DFT results

RuNiSrGe2 (space group I-4m2, #119)
functional: PET-OMat-S (machine-learned potential)
second-order elastic constant C44: 57.70 GPa
polycrystalline Poisson's ratio ν (Hill average): 0.248
polycrystalline P-wave velocity: 4.464 km/s
transverse acoustic velocity vT in polycrystalline form: 2.583 km/s
θD from the mean sound velocity: 320.7 K

Mg3CdAg2 (space group P4/mmm)
functional: SevenNet-0 (machine-learned potential)
remark: doubtful: it relaxed to a cell whose proportions differ from the given one's by over 8%
second-order elastic constant C44: 21.66 GPa
polycrystalline Poisson's ratio ν (Hill average): 0.412

TaPtNi2 (space group P4/mmm)
functional: SevenNet-l3i5 (machine-learned potential)
second-order elastic constant C44: 61.38 GPa
polycrystalline Poisson's ratio ν (Hill average): 0.385
polycrystalline P-wave velocity: 4.460 km/s
transverse acoustic velocity vT in polycrystalline form: 1.931 km/s
θD from the mean sound velocity: 271.8 K

Ni3Co3Fe (space group P6_3/m, #176)
functional: MACE-MPA-0 (machine-learned potential)
second-order elastic constant C44: 74.13 GPa
polycrystalline Poisson's ratio ν (Hill average): 0.299
polycrystalline P-wave velocity: 6.056 km/s
transverse acoustic velocity vT in polycrystalline form: 3.242 km/s
θD from the mean sound velocity: 483.6 K

In2Cu2NiAuHf2 (space group P-4m2, #115)
functional: SevenNet-l3i5 (machine-learned potential)
second-order elastic constant C44: 37.07 GPa
polycrystalline Poisson's ratio ν (Hill average): 0.397
polycrystalline P-wave velocity: 3.587 km/s
transverse acoustic velocity vT in polycrystalline form: 1.483 km/s
θD from the mean sound velocity: 194.6 K

NiRhLa2B2N2 (space group P-4m2, #115)
functional: PET-OMat-S (machine-learned potential)
second-order elastic constant C44: 72.44 GPa
polycrystalline Poisson's ratio ν (Hill average): 0.311
polycrystalline P-wave velocity: 5.715 km/s
transverse acoustic velocity vT in polycrystalline form: 2.994 km/s
θD from the mean sound velocity: 417.7 K

CdGa2GeAs4 (space group I-42m)
functional: DFT (PBEsol)
second-order elastic constant C44: 45.15 GPa
polycrystalline Poisson's ratio ν (Hill average): 0.275
polycrystalline P-wave velocity: 4.548 km/s
transverse acoustic velocity vT in polycrystalline form: 2.534 km/s
θD from the mean sound velocity: 291.3 K

SnSi5 (space group R32, #155), fixed GeSi5 cell
functional: PET-OMat-S (machine-learned potential)
second-order elastic constant C44: 39.95 GPa
polycrystalline Poisson's ratio ν (Hill average): 0.296
polycrystalline P-wave velocity: 6.795 km/s
transverse acoustic velocity vT in polycrystalline form: 3.655 km/s
θD from the mean sound velocity: 441.1 K

Cu4PtSr (space group P-6m2, #187)
functional: SevenNet-l3i5 (machine-learned potential)
second-order elastic constant C44: 35.04 GPa
polycrystalline Poisson's ratio ν (Hill average): 0.341
polycrystalline P-wave velocity: 3.862 km/s
transverse acoustic velocity vT in polycrystalline form: 1.899 km/s
θD from the mean sound velocity: 248.4 K

Cd8Ni (space group I4/mmm, #139)
functional: MACE-MPA-0 (machine-learned potential)
second-order elastic constant C44: 6.77 GPa
polycrystalline Poisson's ratio ν (Hill average): 0.440

Zn2CoFeV8 (space group I4/mmm, #139)
functional: PET-OMat-S (machine-learned potential)
second-order elastic constant C44: 55.48 GPa
polycrystalline Poisson's ratio ν (Hill average): 0.400
polycrystalline P-wave velocity: 5.587 km/s
transverse acoustic velocity vT in polycrystalline form: 2.283 km/s
θD from the mean sound velocity: 325.9 K

SnSc3 (space group Pm-3m, #221), fixed Ti3Sn cell
functional: DFT (PBEsol)
second-order elastic constant C44: 90.92 GPa
polycrystalline Poisson's ratio ν (Hill average): 0.326
polycrystalline P-wave velocity: 6.227 km/s
transverse acoustic velocity vT in polycrystalline form: 3.166 km/s
θD from the mean sound velocity: 407.9 K

Ti2C (space group P-3m1, #164)
functional: GFN1-xTB (tight binding)
second-order elastic constant C44: 89.60 GPa
polycrystalline Poisson's ratio ν (Hill average): 0.300

CuMnAl4 (space group P4/mmm, #123)
functional: PET-OMat-S (machine-learned potential)
second-order elastic constant C44: 105.3 GPa
polycrystalline Poisson's ratio ν (Hill average): 0.282

Zr2HfS3Se3 (space group R3, #146)
functional: PET-MAD-S 1.6+D3(BJ) (machine-learned potential)
second-order elastic constant C44: 9.21 GPa
polycrystalline Poisson's ratio ν (Hill average): 0.233

NiMn4InSe8 (space group F-43m, #216)
functional: DFT (PBEsol)
second-order elastic constant C44: 27.82 GPa
highest spin moment of any atom: 3.435 μB
polycrystalline Poisson's ratio ν (Hill average): 0.319
polycrystalline P-wave velocity: 3.638 km/s
transverse acoustic velocity vT in polycrystalline form: 1.874 km/s
θD from the mean sound velocity: 228.9 K

ordered ScSe0.2Te0.8 (space group R-3m, #166)
functional: MACE-MPA-0 (machine-learned potential)
second-order elastic constant C44: 45.44 GPa
polycrystalline Poisson's ratio ν (Hill average): 0.296
polycrystalline P-wave velocity: 4.269 km/s
transverse acoustic velocity vT in polycrystalline form: 2.299 km/s
θD from the mean sound velocity: 262.8 K

Co2Pd2Ni (space group I4mm)
functional: PET-OMat-S (machine-learned potential)
second-order elastic constant C44: 100.9 GPa
polycrystalline Poisson's ratio ν (Hill average): 0.316
polycrystalline P-wave velocity: 5.233 km/s
transverse acoustic velocity vT in polycrystalline form: 2.713 km/s
θD from the mean sound velocity: 387.5 K

ZrCaSeO6 (space group P312, #149)
functional: PET-OMat-S (machine-learned potential)
second-order elastic constant C44: 34.38 GPa
polycrystalline Poisson's ratio ν (Hill average): 0.294
polycrystalline P-wave velocity: 6.100 km/s
transverse acoustic velocity vT in polycrystalline form: 3.297 km/s
θD from the mean sound velocity: 462.0 K

Sc2Hf5N3 (space group R-3m, #166)
functional: PET-MAD-S 1.6 (machine-learned potential)
second-order elastic constant C44: 74.08 GPa
polycrystalline Poisson's ratio ν (Hill average): 0.210
polycrystalline P-wave velocity: 4.824 km/s
transverse acoustic velocity vT in polycrystalline form: 2.924 km/s
θD from the mean sound velocity: 377.9 K

Sn6Si3C (space group I-4m2, #119)
functional: PET-OMat-S (machine-learned potential)
second-order elastic constant C44: 31.53 GPa
polycrystalline Poisson's ratio ν (Hill average): 0.329
empirical Vickers hardness estimate: 3.170 GPa
polycrystalline P-wave velocity: 4.053 km/s
transverse acoustic velocity vT in polycrystalline form: 2.047 km/s
θD from the mean sound velocity: 228.3 K

Sc5PtAu4 (space group P4/mmm)
functional: PET-OMat-S (machine-learned potential)
second-order elastic constant C44: 44.86 GPa
polycrystalline Poisson's ratio ν (Hill average): 0.382
polycrystalline P-wave velocity: 3.708 km/s
transverse acoustic velocity vT in polycrystalline form: 1.623 km/s
θD from the mean sound velocity: 203.0 K

Fe5S6 (space group P-31c)
functional: PET-OMat-S (machine-learned potential)
second-order elastic constant C44: 71.77 GPa
polycrystalline Poisson's ratio ν (Hill average): 0.370
polycrystalline P-wave velocity: 4.990 km/s
transverse acoustic velocity vT in polycrystalline form: 2.263 km/s
θD from the mean sound velocity: 321.1 K

AlAg2Ti (space group Fm-3m, #225)
functional: HISS
second-order elastic constant C44: 71.55 GPa
polycrystalline Poisson's ratio ν (Hill average): 0.387

K3SeF (space group Pm-3m, #221), fixed K3TeF cell
functional: DFT (r2SCAN)
second-order elastic constant C44: 10.49 GPa
polycrystalline Poisson's ratio ν (Hill average): 0.191
polycrystalline P-wave velocity: 3.706 km/s
transverse acoustic velocity vT in polycrystalline form: 2.291 km/s
θD from the mean sound velocity: 244.7 K

CdHg3Te4 (space group R3m)
functional: Stillinger-Weber (force field)
second-order elastic constant C44: 14.12 GPa
polycrystalline Poisson's ratio ν (Hill average): 0.335
polycrystalline P-wave velocity: 2.900 km/s
transverse acoustic velocity vT in polycrystalline form: 1.444 km/s
θD from the mean sound velocity: 149.3 K

Sc4Si2N (space group I4/mmm)
functional: PET-OMat-S (machine-learned potential)
second-order elastic constant C44: 42.75 GPa
polycrystalline Poisson's ratio ν (Hill average): 0.245
polycrystalline P-wave velocity: 7.374 km/s
transverse acoustic velocity vT in polycrystalline form: 4.285 km/s
θD from the mean sound velocity: 538.4 K

Sn3Ga3Cu4 (space group P3m1, #156)
functional: MACE-MPA-0 (machine-learned potential)
second-order elastic constant C44: 24.98 GPa
polycrystalline Poisson's ratio ν (Hill average): 0.352
polycrystalline P-wave velocity: 3.583 km/s
transverse acoustic velocity vT in polycrystalline form: 1.710 km/s
θD from the mean sound velocity: 215.1 K

In2SeS (space group R3m)
functional: PET-OMat-S+D3(BJ) (machine-learned potential)
second-order elastic constant C44: 4.06 GPa
polycrystalline Poisson's ratio ν (Hill average): 0.327

TiFr2H6 (space group P-3m1, #164), fixed Fr2HfH6 cell
functional: PET-MAD-S 1.6+D3(BJ) (machine-learned potential)
second-order elastic constant C44: 6.76 GPa
polycrystalline Poisson's ratio ν (Hill average): 0.147
polycrystalline P-wave velocity: 1.801 km/s
transverse acoustic velocity vT in polycrystalline form: 1.159 km/s
θD from the mean sound velocity: 137.1 K

Hf3ZrS7Se (space group P3m1)
functional: PET-OMat-S+D3(BJ) (machine-learned potential)
second-order elastic constant C44: 14.33 GPa
polycrystalline Poisson's ratio ν (Hill average): 0.220

Hg3ZnSe2Te2 (space group R3m), on the lattice of Cd3ZnSe2Te2
functional: PET-OMat-S (machine-learned potential)
second-order elastic constant C44: 12.57 GPa
polycrystalline Poisson's ratio ν (Hill average): 0.347
polycrystalline P-wave velocity: 2.937 km/s
transverse acoustic velocity vT in polycrystalline form: 1.422 km/s
θD from the mean sound velocity: 150.8 K